Simulation summary

We ran LDA on a (010)-oriented VWAsP surface [No. 31] (film 17.1 angstroms in thickness) and found that its density of states within about 0.2 eV of the Fermi level is 0.592 states/eV per atom.